Computed values

C_i near the a-Al2O3/a-InGaZn4O7 interface (1.8 Å into amorphous InGaZn4O7 from interface 1, bonded to 3 O at charge +4 and to 1 O + 2 Zn at charge 0) was studied in r2SCAN (remark: one site in one model; shallow levels aren't counted; its depth differs with its charge), where its lowest-formation-energy charge state across the whole amorphous InGaZn4O7 band gap equals 4 e.